A (010)-oriented surface of copper cadmium aluminum sulfide (CuCdAlS3) (Cm, #8) (7.6 Å film) was studied in DFT (PBEsol), where its VBM depth below vacuum equals 5.48 eV.

Within DFT (LDA), the (100) surface of K2NiF4-type Ca2SiO4 (I4/mmm) (8.9 Å film) is found to have a VBM depth below vacuum of 4.19 eV.

Within hybrid DFT (HSE06), a (010)-oriented surface of SrYAgSTe2 (Cmcm, #63) (21.4 Å film) is found to have a VBM depth below vacuum of 3.90 eV.

A 2D sheet of Hf2SnSSe5 (Cm, #8) (2 layers) was studied in SCAN+rVV10, where its VBM depth below vacuum equals 6.19 eV.

Within MS0, a (110)-oriented surface of barium strontium telluride (BaSrTe2) (P4/mmm, #123) (6.8 Å film) is found to have a VBM depth below vacuum of 4.57 eV.

The (11-20) surface of MgCd2ZnS4 (R3m) (4.0 Å film) was studied in DFT (r2SCAN), where its VBM depth below vacuum equals 6.29 eV.

A (110)-oriented surface of Mg3BN3 (P4/mmm, #123) (4.4 Å film) was studied in DFT (PBEsol), where its VBM depth below vacuum equals 4.23 eV.

Within DFT (LDA), a (100)-oriented surface of indium gallium phosphide (In5GaP6) (C2, #5) (12.3 Å film) is found to have a VBM depth below vacuum of 5.24 eV.

Within hybrid DFT (HSE06), a (11-20)-oriented surface of NaGeP (P63mc, #186) (5.4 Å film) is found to have a VBM depth below vacuum of 4.24 eV.

A (100)-oriented surface of ScGeTaO6 (P42nm, #102) (7.0 Å film) was studied in DFT (PBEsol), where its VBM depth below vacuum equals 7.60 eV.

A (100) film of CsHSe (about 10 Å thick (on the ordered crystal's own axes), with Tl for the outermost Cs) was studied in optB86b-vdW, where its VBM depth below vacuum equals 4.91 eV.

A (110)-oriented surface of calcium cadmium antimonide (Ca2CdSb2) (Pnma, #62) (7.7 Å film) was studied in AM05, where its VBM depth below vacuum equals 3.61 eV.

Within DFT (r2SCAN), a (100)-oriented surface of Pb3Sn2SeTe4 (Imm2, #44) (8.9 Å film) is found to have a VBM depth below vacuum of 4.54 eV.

Within DFT (PBEsol), a (110)-oriented surface of lithium aluminum selenide (LiAlSe2) (I-42d, #122) (8.3 Å film) is found to have a VBM depth below vacuum of 6.13 eV.

A (100)-oriented surface of InAl4P2As3 (Imm2, #44) (6.0 Å film) was studied in TASK, where its VBM depth below vacuum equals 5.31 eV.

Within HISS, a (110)-oriented surface of potassium copper hydride (KCuH2) (C2/m, #12) (16.6 Å film) is found to have a VBM depth below vacuum of 3.97 eV.